{"formula": "cubic CeO (cerium monoxide)", "sg": "Fm3̄m, cubic", "case": "-1.5% biaxial (111) strain at constant perpendicular cell length", "xc": "DFT-PBE", "mean magnitude of the group velocity on the Fermi surface [10⁵ m/s]": 1.337}
{"formula": "L12 PdCu₃", "sg": "Pm3̄m, cubic", "case": "-2% isotropic strain within the (001) plane", "xc": "DFT-PBEsol", "remark": "doubtful", "mean magnitude of the group velocity on the Fermi surface [10⁵ m/s]": 7.077}
{"formula": "AuCu3-type ScIn3", "sg": "Pm-3m", "xc": "DFT-PBEsol", "remark": "doubtful", "mean magnitude of the group velocity on the Fermi surface [10⁵ m/s]": 5.744}
{"formula": "NiAs-type CrSb", "sg": "P63/mmc", "case": "no spin", "xc": "DFT-r2SCAN", "remark": "doubtful", "mean magnitude of the group velocity on the Fermi surface [10⁵ m/s]": 1.925}